Relaxed structures from a DFT study of interstitial O near the interface of amorphous Al2O3 on bixbyite In2O3(001)

They can include metastable forms and reference structures, such as a clean host or a free molecule. Learned potentials proposed many of the starting structures, and made any amorphous part.

A periodic cell (Al44In48O139, charge +1, net moment 1 μB), relaxed in r2SCAN:
231
Lattice="10.1571 0 0 0 10.1571 0 0 0 26.5713" pbc="T T T"
O 6.702 4.107 0.052
O 2.117 4.524 0.147
O 3.904 9.322 0.296
In 0.185 4.927 0.997
In 2.635 7.694 0.958
In 0.218 9.775 1.051
In 2.755 2.75 1.153
In 7.964 2.693 1.159
In 5.305 5.39 1.159
In 7.623 7.702 1.163
In 5.263 0.481 1.27
O 9.337 1.205 2.065
O 1.219 6.383 2.112
O 6.33 9.06 2.121
O 4.258 3.963 2.181
O 4.001 6.724 2.301
O 1.723 9.105 2.388
O 3.651 1.284 2.474
O 8.83 4.132 2.469
O 6.768 6.271 2.482
O 9.091 8.62 2.454
O 6.537 1.701 2.565
O 1.417 3.596 2.582
In 7.851 0.095 3.328
In 2.695 5.172 3.313
In 0.489 7.708 3.644
In 4.962 2.644 3.722
In 10.053 2.655 3.674
In 5.528 7.697 3.651
In 2.673 0.116 3.95
In 7.82 5.203 4.026
O 4.008 8.659 4.726
O 8.79 1.258 4.835
O 1.401 1.677 4.835
O 6.488 3.655 4.794
O 1.736 6.293 4.847
O 9.118 6.777 4.794
O 6.809 9.141 4.821
O 3.696 4.074 4.9
O 4.153 1.264 5.109
O 9.258 4.012 5.229
O 6.341 6.404 5.218
O 1.259 9.072 5.177
In 0.168 0.463 6.212
In 7.843 2.719 6.209
In 5.25 4.874 6.231
In 0.178 5.54 6.238
In 2.669 7.708 6.17
In 7.767 7.75 6.21
In 5.233 9.927 6.159
In 2.795 2.587 6.279
O 6.469 1.318 7.071
O 1.319 4.004 7.204
O 4.111 6.417 7.186
O 9.19 9.096 7.167
O 8.744 6.334 7.547
O 3.589 9.09 7.53
O 1.67 1.239 7.598
O 9.129 1.718 7.628
O 6.809 4.083 7.559
O 1.341 6.793 7.632
O 6.4 8.74 7.598
O 4.289 1.131 7.712
O 4.053 3.705 7.695
In 7.768 0.143 8.405
In 2.683 5.241 8.456
In 0.504 2.71 8.778
In 5.551 2.684 8.823
In 4.877 7.784 8.761
In 9.973 7.784 8.766
In 2.735 0.227 9.139
In 7.769 5.242 9.096
O 6.431 6.834 9.838
O 6.794 1.286 9.917
O 9.12 3.674 9.874
O 1.348 8.785 9.878
O 8.737 9.216 9.934
O 1.703 4.153 10.011
O 3.644 6.4 9.969
O 4.017 1.842 10.137
O 6.369 4.079 10.317
O 9.199 6.448 10.327
O 4.112 9.187 10.305
O 1.26 1.392 10.37
In 7.796 2.728 11.283
In 0.141 4.912 11.324
In 5.26 5.631 11.301
In 7.736 7.808 11.287
In 2.688 7.856 11.298
In 0.132 10.016 11.303
In 5.191 0.561 11.373
In 2.643 2.726 11.436
O 4.134 4.096 12.227
O 6.292 9.159 12.236
O 1.245 6.468 12.343
O 9.196 1.399 12.381
O 6.435 1.843 12.639
O 6.812 6.394 12.617
O 9.102 8.79 12.644
O 8.761 4.145 12.659
O 4.036 6.935 12.688
O 1.69 9.226 12.668
O 1.361 3.712 12.823
O 3.61 1.358 12.932
In 7.692 0.164 13.427
In 2.75 5.34 13.42
In 0.408 7.771 13.809
In 4.935 2.805 13.857
In 5.51 7.8 13.94
In 9.979 2.767 13.952
In 7.89 5.351 14.174
In 2.538 0.107 14.307
O 3.949 4.417 14.869
O 8.936 7.019 14.904
O 6.975 9.015 14.881
O 4.145 9.098 15.033
O 1.056 1.465 15.126
O 6.721 3.622 15.062
O 8.673 1.168 15.205
O 5.785 1.317 15.202
O 6.15 6.229 15.277
O 2.092 6.334 15.256
O 9.351 4.199 15.39
O 1.095 8.954 15.454
Al 7.249 2.054 15.786
Al 7.974 8.104 15.94
Al 4.753 0.23 16.082
Al 10.116 0.218 16.115
Al 5.953 4.77 16.202
O 3.329 1.236 16.346
Al 3.081 5.011 16.317
O 1.639 3.942 16.459
Al 1.696 7.392 16.663
Al 1.886 2.146 16.777
Al 0.077 4.824 16.767
O 9.105 9.091 16.926
O 4.622 4.123 17.18
O 0.167 6.551 17.264
O 7.423 4.905 17.36
O 7.02 7.667 17.359
O 5.625 10.009 17.534
O 0.579 1.135 17.563
O 7.321 2.12 17.554
O 3.022 6.285 17.602
O 1.415 8.595 18.002
Al 9.818 8.132 18.337
Al 7.992 3.543 18.405
O 9.769 4.002 18.383
Al 7.42 6.327 18.375
O 2.391 2.829 18.544
Al 5.846 8.459 18.478
Al 4.118 3.235 18.598
Al 6.525 0.888 18.703
O 4.168 8.243 18.97
O 5.91 6.51 19.238
Al 0.704 0.721 19.29
Al 3.787 6.431 19.294
Al 2.552 8.768 19.307
O 4.994 1.85 19.389
O 8.731 6.955 19.429
Al 1.059 3.596 19.481
O 6.808 9.442 19.579
O 9.712 9.518 19.633
O 6.895 3.957 19.712
O 4.169 4.59 19.719
O 2.402 0.294 19.784
O 7.691 1.471 20.032
O 2.168 7.257 20.122
O 0.247 2.186 20.226
Al 5.863 5.291 20.603
O 1.78 4.712 20.658
Al 8.204 9.874 20.652
Al 3.908 1.012 20.758
Al 6.47 2.577 20.895
O 4.356 6.348 21.206
Al 8.455 6.807 21.229
Al 1.5 6.311 21.439
O 3.066 2.421 21.536
Al 3.587 4.219 21.487
Al 9.27 2.293 21.64
O 5.532 1.202 21.713
O 5.404 3.926 21.782
O 7.174 5.751 21.75
O 7.862 8.406 21.789
O 3.701 9.48 21.755
O 9.112 0.555 22.047
O 9.944 6.146 21.954
O 7.753 3.018 22.069
Al 3.952 7.732 22.18
O 0.178 3.375 22.623
O 2.314 7.291 22.738
Al 1.875 2.785 22.917
O 1.45 0.91 22.962
Al 6.823 4.218 23.075
O 2.805 4.449 23.082
Al 2.9 10.119 23.183
Al 6.963 8.32 23.335
Al 10.114 0.036 23.398
Al 5.698 1.153 23.446
Al 9.869 4.963 23.379
O 5.215 7.821 23.479
O 0.052 8.523 23.937
O 6.889 10.021 23.994
O 4.092 0.853 24.117
O 6.168 2.695 24.119
O 8.309 4.694 24.125
O 5.907 5.33 24.248
O 7.86 7.315 24.448
O 0.846 5.795 24.491
Al 1.708 7.584 24.474
O 2.519 9.215 24.599
O 1.737 2.971 24.692
O 9.477 1.015 24.796
Al 2.464 4.757 24.936
Al 4.905 6.661 24.861
O 3.176 6.648 25.252
Al 7.896 0.378 25.384
Al 7.421 5.679 25.363
Al 9.386 7.741 25.381
Al 0.499 2.144 25.59
O 4.291 4.368 25.599
Al 3.235 0.344 25.73
Al 5.534 2.997 25.721
O 6.019 6.792 26.297
O 0.874 7.979 26.275
O 8.568 9.15 26.308
O 6.875 1.347 26.411
O 4.274 1.858 26.444
O 1.609 1.033 26.528
O 9.668 3.194 26.546
O 8.791 6.307 26.53

A periodic cell (Al44In48O139, charge +2), relaxed in r2SCAN:
231
Lattice="10.1571 0 0 0 10.1571 0 0 0 26.5713" pbc="T T T"
O 6.658 4.137 0.034
O 2.101 4.532 0.143
O 3.896 9.391 0.328
In 2.639 7.735 0.928
In 0.151 4.964 1.003
In 7.95 2.711 1.104
In 5.291 5.465 1.134
In 0.193 9.792 1.053
In 2.707 2.737 1.184
In 7.615 7.735 1.171
In 5.274 0.53 1.282
O 9.323 1.228 2.062
O 4.197 4.043 2.104
O 1.205 6.415 2.097
O 6.325 9.099 2.15
O 3.99 6.779 2.298
O 8.802 4.159 2.442
O 1.714 9.127 2.383
O 6.563 1.77 2.522
O 6.756 6.298 2.483
O 9.085 8.64 2.466
O 3.672 1.345 2.596
O 1.382 3.63 2.577
In 7.825 0.113 3.341
In 2.666 5.228 3.284
In 5.037 2.841 3.583
In 0.49 7.731 3.648
In 9.989 2.68 3.658
In 5.533 7.72 3.672
In 2.628 0.102 3.955
In 7.827 5.229 4.03
O 1.343 1.705 4.798
O 6.506 3.724 4.791
O 3.687 4.074 4.84
O 9.136 6.779 4.789
O 4.029 8.703 4.753
O 8.746 1.262 4.852
O 1.754 6.326 4.855
O 6.871 9.091 4.857
O 5.088 1.288 4.98
O 9.239 4.006 5.24
O 6.335 6.419 5.235
O 1.255 9.088 5.192
O 3.792 1.123 5.598
In 0.16 0.482 6.226
In 7.768 2.662 6.222
In 2.592 2.799 6.226
In 5.242 4.878 6.238
In 0.163 5.569 6.224
In 7.81 7.723 6.23
In 2.691 7.753 6.218
In 5.337 9.759 6.291
O 6.356 1.28 7.243
O 1.239 4.059 7.244
O 4.115 6.408 7.197
O 9.218 9.095 7.192
O 1.714 1.276 7.573
O 9.121 1.714 7.633
O 4.022 3.649 7.642
O 6.803 4.081 7.553
O 8.757 6.316 7.563
O 1.355 6.804 7.634
O 3.68 9.137 7.574
O 6.487 8.649 7.697
In 7.795 0.144 8.444
In 2.696 5.236 8.46
In 0.493 2.674 8.792
In 5.567 2.677 8.781
In 4.875 7.746 8.803
In 9.977 7.76 8.781
In 2.697 0.155 9.096
In 7.774 5.218 9.103
O 4.02 1.725 9.934
O 9.121 3.65 9.885
O 6.433 6.791 9.874
O 1.351 8.748 9.89
O 6.808 1.264 9.963
O 1.72 4.111 9.993
O 3.644 6.361 9.989
O 8.748 9.191 9.96
O 6.365 4.043 10.306
O 9.203 6.418 10.336
O 4.099 9.144 10.33
O 1.266 1.347 10.36
In 5.196 0.523 11.341
In 7.795 2.708 11.295
In 0.153 4.873 11.318
In 5.266 5.589 11.312
In 2.691 7.821 11.316
In 7.744 7.774 11.303
In 0.14 9.986 11.323
In 2.681 2.673 11.358
O 4.137 4.032 12.191
O 6.297 9.127 12.239
O 1.243 6.431 12.344
O 9.198 1.37 12.383
O 6.427 1.811 12.637
O 6.809 6.361 12.641
O 8.765 4.119 12.663
O 4.037 6.879 12.698
O 9.11 8.752 12.662
O 1.692 9.191 12.677
O 1.374 3.652 12.778
O 3.624 1.316 12.859
In 7.694 0.138 13.423
In 2.736 5.28 13.399
In 4.929 2.766 13.847
In 0.426 7.734 13.823
In 9.994 2.741 13.94
In 5.501 7.778 13.936
In 7.894 5.319 14.179
In 2.544 0.093 14.291
O 3.913 4.354 14.844
O 8.929 7.001 14.91
O 6.976 8.985 14.881
O 4.147 9.086 15.02
O 1.068 1.446 15.117
O 6.722 3.599 15.068
O 8.681 1.143 15.203
O 5.797 1.286 15.192
O 2.094 6.319 15.243
O 6.125 6.193 15.281
O 9.361 4.182 15.381
O 1.1 8.936 15.456
Al 7.259 2.03 15.785
Al 7.987 8.1 15.952
Al 4.756 0.208 16.081
Al 10.128 0.203 16.115
Al 5.982 4.741 16.231
O 3.339 1.229 16.324
Al 3.084 4.995 16.301
O 1.639 3.928 16.455
Al 1.7 7.376 16.661
Al 1.896 2.136 16.773
Al 0.08 4.808 16.767
O 9.111 9.085 16.933
O 4.621 4.112 17.167
O 0.162 6.54 17.251
O 7.441 4.889 17.367
O 7.021 7.642 17.35
O 5.627 9.991 17.533
O 0.591 1.124 17.559
O 7.32 2.109 17.552
O 3.016 6.268 17.595
O 1.421 8.579 18.002
Al 9.827 8.131 18.346
Al 8.003 3.52 18.418
O 9.776 3.991 18.382
Al 7.439 6.315 18.381
O 2.398 2.823 18.54
Al 5.852 8.438 18.485
Al 4.123 3.232 18.596
Al 6.524 0.877 18.703
O 4.168 8.227 18.965
O 5.933 6.515 19.246
Al 0.71 0.721 19.291
Al 3.768 6.423 19.293
Al 2.557 8.768 19.306
O 4.999 1.849 19.39
O 8.747 6.955 19.432
Al 1.067 3.593 19.48
O 6.817 9.435 19.575
O 9.719 9.518 19.636
O 6.904 3.957 19.717
O 4.176 4.593 19.709
O 2.409 0.294 19.781
O 7.693 1.472 20.03
O 2.17 7.26 20.13
O 0.251 2.186 20.227
Al 5.865 5.294 20.601
O 1.786 4.718 20.651
Al 8.207 9.873 20.653
Al 3.908 1.016 20.763
Al 6.465 2.574 20.896
O 4.353 6.348 21.205
Al 8.46 6.814 21.234
O 3.067 2.432 21.534
Al 3.589 4.23 21.481
Al 1.507 6.313 21.45
Al 9.268 2.292 21.638
O 5.529 1.21 21.723
O 7.185 5.742 21.749
O 5.403 3.932 21.779
O 7.855 8.407 21.79
O 3.701 9.493 21.765
O 9.113 0.555 22.048
O 9.949 6.153 21.96
O 7.745 3.004 22.081
Al 3.951 7.74 22.176
O 0.171 3.383 22.62
O 2.317 7.304 22.75
Al 1.869 2.795 22.904
O 1.45 0.924 22.959
Al 6.827 4.22 23.068
O 2.791 4.473 23.07
Al 2.906 10.139 23.193
Al 6.95 8.329 23.336
Al 10.118 0.045 23.398
Al 9.867 4.971 23.379
Al 5.699 1.175 23.46
O 5.203 7.821 23.482
O 0.054 8.531 23.937
O 6.886 10.032 23.99
O 4.091 0.881 24.133
O 6.135 2.729 24.134
O 8.309 4.698 24.128
O 5.925 5.361 24.216
O 7.868 7.325 24.437
O 0.842 5.804 24.499
Al 1.7 7.623 24.477
O 2.503 9.258 24.619
O 1.739 2.983 24.683
O 9.481 1.018 24.805
Al 2.441 4.772 24.922
Al 4.873 6.646 24.86
O 3.149 6.723 25.29
Al 7.894 0.37 25.382
Al 7.42 5.707 25.351
Al 9.383 7.751 25.382
Al 0.497 2.161 25.58
O 4.228 4.48 25.591
Al 3.233 0.388 25.737
Al 5.429 3.112 25.69
O 6.015 6.83 26.273
O 0.859 8.01 26.284
O 8.563 9.147 26.31
O 6.889 1.31 26.429
O 4.256 1.917 26.472
O 9.677 3.233 26.527
O 8.779 6.323 26.534
O 1.606 1.074 26.552

A periodic cell (Al44In48O139, charge +2), relaxed in r2SCAN:
231
Lattice="10.1571 0 0 0 10.1571 0 0 0 26.5713" pbc="T T T"
O 6.671 4.104 0.035
O 2.152 4.529 0.149
O 3.902 9.352 0.3
In 2.635 7.717 0.936
In 0.165 4.942 1.002
In 0.2 9.78 1.045
In 7.94 2.694 1.138
In 2.763 2.733 1.18
In 5.286 5.384 1.153
In 7.612 7.712 1.155
In 5.282 0.497 1.26
O 9.321 1.216 2.055
O 1.208 6.39 2.096
O 6.322 9.063 2.116
O 4.255 3.957 2.204
O 3.985 6.724 2.276
O 1.71 9.114 2.38
O 3.674 1.282 2.515
O 8.805 4.139 2.451
O 6.755 6.27 2.466
O 9.076 8.633 2.456
O 6.529 1.712 2.588
O 1.4 3.61 2.556
In 7.834 0.103 3.342
In 2.687 5.189 3.3
In 10.025 2.656 3.639
In 0.479 7.723 3.635
In 5.513 7.683 3.62
In 4.96 2.627 3.766
In 2.642 0.124 3.952
In 7.798 5.219 4.012
O 3.957 8.624 4.673
O 8.781 1.28 4.844
O 1.376 1.706 4.805
O 6.481 3.664 4.83
O 1.727 6.312 4.836
O 9.102 6.8 4.785
O 6.771 9.115 4.803
O 3.686 4.086 4.89
O 4.096 1.252 5.206
O 9.273 4.053 5.186
O 6.326 6.405 5.215
O 1.238 9.091 5.178
In 5.129 9.777 6.118
In 0.172 0.489 6.211
In 2.727 2.676 6.239
In 7.913 2.815 6.227
In 5.23 4.883 6.246
In 0.165 5.581 6.219
In 2.642 7.728 6.193
In 7.754 7.767 6.202
O 6.625 1.174 6.778
O 1.265 4.033 7.193
O 4.109 6.44 7.175
O 9.191 9.113 7.174
O 5.386 1.373 7.476
O 8.724 6.349 7.54
O 3.578 9.135 7.518
O 1.739 1.278 7.566
O 9.14 1.732 7.637
O 6.796 4.075 7.597
O 1.32 6.804 7.634
O 6.399 8.766 7.606
O 3.99 3.735 7.702
In 7.796 0.144 8.422
In 2.663 5.267 8.446
In 4.858 7.796 8.747
In 0.518 2.716 8.772
In 9.96 7.788 8.768
In 5.481 2.893 8.97
In 2.698 0.178 9.094
In 7.782 5.274 9.108
O 6.423 6.857 9.844
O 6.807 1.344 9.865
O 9.126 3.689 9.866
O 1.334 8.775 9.879
O 3.986 1.775 10.001
O 1.71 4.148 10
O 3.636 6.407 9.968
O 8.735 9.223 9.953
O 1.25 1.376 10.346
O 9.199 6.459 10.333
O 4.098 9.182 10.296
O 6.407 4.145 10.393
In 5.198 0.554 11.321
In 7.831 2.724 11.282
In 0.147 4.91 11.318
In 5.246 5.678 11.324
In 7.735 7.814 11.301
In 2.681 7.855 11.299
In 0.136 10.014 11.317
In 2.646 2.698 11.393
O 4.129 4.079 12.175
O 6.29 9.168 12.227
O 1.242 6.464 12.338
O 9.2 1.398 12.384
O 6.428 1.843 12.594
O 6.806 6.412 12.641
O 8.768 4.15 12.659
O 4.026 6.932 12.697
O 9.104 8.79 12.656
O 1.692 9.224 12.665
O 1.364 3.689 12.794
O 3.621 1.347 12.873
In 7.682 0.171 13.426
In 2.736 5.316 13.401
In 4.938 2.798 13.828
In 0.418 7.765 13.815
In 5.5 7.806 13.947
In 9.99 2.769 13.952
In 7.891 5.346 14.175
In 2.545 0.116 14.292
O 3.923 4.384 14.837
O 8.932 7.021 14.903
O 6.98 9.005 14.875
O 4.147 9.108 15.022
O 1.066 1.464 15.116
O 6.72 3.619 15.056
O 8.68 1.167 15.198
O 5.806 1.302 15.167
O 2.095 6.335 15.241
O 6.128 6.215 15.278
O 9.353 4.203 15.385
O 1.101 8.956 15.449
Al 7.257 2.053 15.78
Al 7.987 8.114 15.946
Al 4.762 0.237 16.071
Al 10.128 0.219 16.111
Al 5.975 4.758 16.221
O 3.345 1.252 16.321
Al 3.085 5.006 16.298
O 1.64 3.941 16.45
Al 1.703 7.388 16.659
Al 1.896 2.15 16.771
Al 0.081 4.822 16.766
O 9.112 9.098 16.927
O 4.62 4.12 17.162
O 0.165 6.553 17.251
O 7.021 7.657 17.346
O 7.435 4.902 17.362
O 7.319 2.124 17.546
O 5.631 10.009 17.522
O 0.592 1.135 17.556
O 3.022 6.28 17.589
O 1.421 8.592 17.997
Al 9.827 8.138 18.34
Al 8.002 3.535 18.411
O 9.776 4.002 18.38
Al 7.432 6.327 18.376
O 2.397 2.831 18.536
Al 5.849 8.456 18.473
Al 4.123 3.238 18.589
Al 6.528 0.887 18.697
O 4.17 8.239 18.958
O 5.923 6.516 19.238
Al 0.71 0.724 19.286
Al 3.78 6.431 19.287
Al 2.558 8.772 19.303
O 5 1.855 19.386
O 8.741 6.96 19.428
Al 1.065 3.597 19.478
O 6.816 9.442 19.568
O 9.719 9.522 19.632
O 6.904 3.962 19.713
O 4.175 4.595 19.707
O 2.409 0.298 19.778
O 7.696 1.475 20.025
O 2.17 7.26 20.117
O 0.251 2.188 20.222
Al 5.863 5.295 20.597
Al 8.206 9.874 20.649
O 1.786 4.717 20.653
Al 3.91 1.016 20.756
Al 6.467 2.575 20.89
O 4.356 6.35 21.201
Al 8.456 6.814 21.23
Al 1.5 6.316 21.436
O 3.066 2.427 21.532
Al 3.587 4.225 21.478
Al 9.27 2.291 21.634
O 5.532 1.204 21.714
O 5.403 3.929 21.775
O 7.178 5.745 21.751
O 7.853 8.407 21.788
O 3.701 9.484 21.757
O 9.111 0.555 22.045
O 9.944 6.149 21.954
O 7.748 3.007 22.072
Al 3.95 7.734 22.18
O 0.173 3.38 22.617
O 2.312 7.295 22.739
Al 1.871 2.791 22.908
O 1.448 0.921 22.96
Al 6.825 4.212 23.064
O 2.803 4.46 23.074
Al 2.901 10.131 23.181
Al 6.953 8.322 23.336
Al 10.115 0.042 23.397
Al 5.698 1.159 23.45
Al 9.864 4.965 23.374
O 5.207 7.813 23.485
O 0.049 8.524 23.932
O 6.887 10.024 23.995
O 4.089 0.867 24.12
O 6.146 2.709 24.125
O 8.303 4.693 24.124
O 5.91 5.337 24.228
O 7.86 7.312 24.442
O 0.839 5.793 24.496
Al 1.7 7.608 24.469
O 2.504 9.24 24.602
O 1.734 2.987 24.687
O 9.481 1.016 24.805
Al 2.451 4.771 24.913
Al 4.882 6.646 24.869
O 3.153 6.689 25.264
Al 7.899 0.365 25.385
Al 7.418 5.688 25.359
Al 9.385 7.738 25.377
Al 0.502 2.152 25.587
O 4.243 4.448 25.605
Al 3.232 0.363 25.727
Al 5.454 3.074 25.687
O 6.014 6.785 26.29
O 0.866 7.99 26.273
O 8.57 9.137 26.303
O 6.898 1.304 26.443
O 4.272 1.888 26.448
O 1.613 1.056 26.541
O 9.68 3.219 26.541
O 8.786 6.306 26.53

A periodic cell (Al44In48O139, charge +2), relaxed in r2SCAN:
231
Lattice="10.1571 0 0 0 10.1571 0 0 0 26.5713" pbc="T T T"
O 6.649 4.114 0.041
O 2.077 4.538 0.145
O 3.909 9.386 0.303
In 2.654 7.721 0.903
In 0.143 4.955 1.008
In 0.204 9.783 1.039
In 7.943 2.697 1.113
In 5.304 5.447 1.149
In 5.298 0.52 1.242
In 2.721 2.752 1.153
In 7.618 7.725 1.165
O 9.337 1.219 2.062
O 4.206 4.032 2.131
O 1.208 6.407 2.099
O 6.33 9.087 2.149
O 3.995 6.776 2.299
O 1.725 9.111 2.365
O 3.674 1.325 2.499
O 8.801 4.138 2.452
O 6.764 6.29 2.489
O 9.09 8.636 2.463
O 6.549 1.744 2.563
O 1.397 3.62 2.579
In 7.847 0.109 3.335
In 2.667 5.228 3.284
In 5.005 2.79 3.617
In 0.493 7.726 3.639
In 10.031 2.657 3.653
In 5.529 7.717 3.666
In 2.667 0.092 3.901
In 7.815 5.203 4.032
O 8.815 1.252 4.842
O 1.458 1.694 4.799
O 6.479 3.672 4.813
O 9.12 6.784 4.782
O 4.018 8.698 4.762
O 4.484 1.161 4.895
O 3.679 4.089 4.857
O 1.743 6.323 4.86
O 6.844 9.127 4.856
O 9.254 4.003 5.228
O 6.336 6.409 5.227
O 1.277 9.101 5.168
In 0.198 0.476 6.228
O 4.089 1.447 6.237
In 7.816 2.671 6.219
In 0.145 5.594 6.225
In 7.8 7.735 6.223
In 2.684 7.754 6.219
In 2.541 2.875 6.252
In 5.23 4.883 6.256
In 5.332 9.778 6.289
O 6.431 1.281 7.165
O 4.115 6.436 7.195
O 9.224 9.097 7.179
O 1.196 4.093 7.276
O 6.809 4.082 7.547
O 1.69 1.301 7.599
O 9.143 1.717 7.635
O 8.741 6.331 7.562
O 1.344 6.823 7.637
O 3.667 9.141 7.571
O 4.001 3.734 7.707
O 6.482 8.663 7.691
In 7.806 0.154 8.431
In 2.68 5.274 8.488
In 0.484 2.685 8.82
In 5.565 2.683 8.753
In 4.871 7.762 8.802
In 9.969 7.773 8.787
In 2.694 0.166 9.096
In 7.765 5.229 9.104
O 6.8 1.279 9.932
O 4.019 1.736 9.919
O 9.11 3.665 9.89
O 6.428 6.805 9.873
O 1.346 8.761 9.894
O 1.709 4.129 10.01
O 3.641 6.388 10.001
O 8.744 9.205 9.957
O 6.356 4.053 10.299
O 9.196 6.429 10.337
O 4.098 9.159 10.329
O 1.268 1.358 10.375
In 5.201 0.538 11.328
In 7.783 2.717 11.289
In 0.144 4.887 11.331
In 5.263 5.598 11.312
In 2.691 7.84 11.326
In 7.739 7.786 11.304
In 0.137 9.996 11.328
In 2.685 2.685 11.36
O 4.136 4.042 12.192
O 6.294 9.139 12.235
O 1.241 6.443 12.349
O 9.189 1.38 12.379
O 6.421 1.82 12.629
O 6.807 6.369 12.641
O 8.76 4.125 12.664
O 4.035 6.888 12.702
O 9.106 8.762 12.663
O 1.689 9.204 12.681
O 1.373 3.662 12.783
O 3.625 1.324 12.855
In 7.687 0.149 13.424
In 2.735 5.289 13.403
In 4.929 2.771 13.847
In 0.423 7.745 13.826
In 9.993 2.746 13.939
In 5.501 7.784 13.936
In 7.894 5.324 14.181
In 2.547 0.103 14.293
O 3.916 4.359 14.844
O 8.928 7.006 14.91
O 6.977 8.988 14.879
O 4.149 9.091 15.019
O 1.068 1.451 15.117
O 6.723 3.602 15.068
O 8.683 1.147 15.201
O 5.804 1.286 15.187
O 2.099 6.322 15.246
O 6.125 6.196 15.283
O 9.363 4.187 15.382
O 1.103 8.941 15.457
Al 7.262 2.034 15.784
Al 7.989 8.106 15.952
Al 4.761 0.213 16.079
Al 10.131 0.207 16.114
Al 5.986 4.743 16.234
O 3.344 1.235 16.318
Al 3.088 4.997 16.303
O 1.643 3.93 16.455
Al 1.705 7.378 16.663
Al 1.899 2.139 16.772
Al 0.083 4.81 16.767
O 9.114 9.089 16.933
O 4.625 4.111 17.167
O 0.166 6.543 17.251
O 7.024 7.642 17.347
O 7.445 4.89 17.367
O 5.631 9.992 17.531
O 0.597 1.125 17.558
O 7.325 2.11 17.55
O 3.021 6.268 17.596
O 1.426 8.581 18.003
Al 9.831 8.133 18.346
Al 8.009 3.52 18.417
O 9.781 3.992 18.382
Al 7.444 6.317 18.381
O 2.404 2.823 18.538
Al 5.855 8.439 18.483
Al 4.128 3.231 18.596
Al 6.53 0.876 18.701
O 4.173 8.226 18.963
O 5.938 6.514 19.246
Al 0.715 0.719 19.291
Al 3.774 6.422 19.295
Al 2.564 8.767 19.308
O 5.004 1.846 19.389
O 8.751 6.958 19.43
Al 1.073 3.593 19.48
O 6.821 9.433 19.572
O 9.723 9.518 19.637
O 6.908 3.953 19.715
O 4.183 4.591 19.709
O 2.416 0.293 19.782
O 7.698 1.469 20.027
O 2.176 7.258 20.127
O 0.258 2.184 20.224
Al 5.873 5.29 20.599
O 1.794 4.717 20.651
Al 8.209 9.87 20.654
Al 3.918 1.015 20.762
Al 6.473 2.57 20.895
O 4.359 6.344 21.206
Al 8.467 6.816 21.232
Al 1.514 6.313 21.447
O 3.076 2.431 21.534
Al 3.598 4.229 21.483
Al 9.278 2.288 21.636
O 5.538 1.206 21.723
O 7.198 5.735 21.742
O 5.413 3.929 21.779
O 7.851 8.403 21.793
O 3.711 9.485 21.762
O 9.117 0.551 22.046
O 9.957 6.154 21.954
O 7.756 2.999 22.077
Al 3.962 7.734 22.185
O 0.18 3.383 22.613
O 2.325 7.3 22.749
O 1.453 0.925 22.95
Al 1.876 2.794 22.904
Al 6.847 4.217 23.062
O 2.798 4.47 23.074
Al 2.908 10.138 23.181
Al 6.946 8.315 23.342
Al 10.125 0.04 23.394
Al 9.878 4.97 23.371
Al 5.707 1.169 23.461
O 5.203 7.798 23.497
O 0.059 8.526 23.93
O 6.886 10.022 23.995
O 4.092 0.88 24.118
O 6.148 2.722 24.137
O 8.328 4.689 24.127
O 5.959 5.356 24.203
O 7.88 7.317 24.435
O 0.844 5.809 24.493
Al 1.705 7.628 24.471
O 2.496 9.266 24.609
O 1.734 2.986 24.684
O 9.486 1.009 24.802
Al 2.431 4.773 24.928
Al 4.866 6.593 24.871
Al 7.432 5.705 25.34
O 3.143 6.742 25.304
Al 7.907 0.348 25.382
Al 9.395 7.737 25.376
Al 0.493 2.158 25.58
O 4.223 4.523 25.582
Al 3.237 0.389 25.724
Al 5.402 3.157 25.658
O 6.023 6.806 26.276
O 0.863 8.007 26.28
O 8.577 9.127 26.307
O 4.271 1.931 26.436
O 1.611 1.072 26.543
O 6.925 1.26 26.466
O 9.669 3.219 26.535
O 8.786 6.31 26.534
